Computed values

amorphous indium gallium zinc oxide with an atomic ratio of In:Ga:Zn = 1:1:2, O atom (bonded to 1 Ga and 2 Zn; to 1 Ga and 3 Zn without the defect; 3.43 Å from the defect) at an O vacancy (charge 0; the missing O was bonded to 1 In, 1 Ga and 2 Zn; nearest metals Zn at 1.6 Å, In at 1.9 Å, Zn at 2.3 Å, Ga at 2.5 Å and Zn at 3.2 Å)
functional: LAK on r2SCAN geometries
remark: such values missed their lab check; a learned potential made the glass; it may ionize in a larger cell; includes a lasting rearrangement of the glass
¹⁷O NMR quadrupolar coupling parameter C_Q: 3.83 MHz

gas-phase adduct of CoCl2 with HI preceding protonolysis to CoClI and HCl, quartet state
functional: PW6B95-D3(BJ)//ωB97X-D3(BJ)
remark: not checked against measurements
relative enthalpy at 298 K (vs. separated reactants): -39.8 kJ/mol